DFT results

Task: estimate the HSE result for GaGe2Sb [I-42d] (temperature: 300).
Answer: τ_4ph⁻¹/τ_tot⁻¹ for heat-carrying phonons at room temperature (HSE06, Boltzmann equation) 9.3 % and MFP below which phonons contribute 50% of κ_lat at room temperature (HSE06, BTE) 226.1 nm

Task: estimate the HSE result for V2HfO6 [Pbcn] (temperature: 300).
Answer: τ_4ph⁻¹/τ_tot⁻¹ for heat-carrying phonons at room temperature (HSE06, Boltzmann equation) 4.5 % and MFP below which phonons contribute 50% of κ_lat at room temperature (HSE06, BTE) 13.4 nm

Task: estimate the HSE result for K2MnSe2 [Ibam] (temperature: 300).
Answer: τ_4ph⁻¹/τ_tot⁻¹ for heat-carrying phonons at room temperature (HSE06, Boltzmann equation) 14.6 % and MFP below which phonons contribute 50% of κ_lat at room temperature (HSE06, BTE) 12.1 nm

Q: What does HSE give for LuAl3C3 [Pbca] (temperature: 300)?
A: The τ_4ph⁻¹/τ_tot⁻¹ for heat-carrying phonons at room temperature (HSE06, Boltzmann equation) is 15.4 % and the MFP below which phonons contribute 50% of κ_lat at room temperature (HSE06, BTE) is 14.9 nm.